DFT results

| Formula | Case | Functional | Remark | Wave number (harmonic) [cm^-1] |
|---|---|---|---|---|
| α-cristobalite SiO2(101) with 4.9 single silanols per nm² | band of the wag of CH2 bonded to C and Si (one mode per cell) at the reacting site after the step O-H* + Si(nPr)Cl3 → O-Si(nPr)Cl2* + HCl, 1.6 nm² cell | DFT-PBEsol | such values missed their lab check in r2SCAN+rVV10; the product may have lower forms | 1169 |
| clean Si(001)-(2×1) surface | band of the Si-H stretch of SiH bonded to two Cl and Ge (one mode per cell) at the reacting site after the step SiH2Cl2(g) → SiHCl2* + H* (at the two atoms of one dimer (bare Si and bare Ge)), cell area 2.4 nm² | DFT-PBEsol | the product may have lower forms | 2142 |